{"compound": "Ga5P2As2Sb", "space_group": "Imm2", "method": "SevenNet-l3i5+D3(BJ) (machine-learned potential)", "softest optical mode frequency at q = 0 (negative if unstable) [cm-1]": 50.10}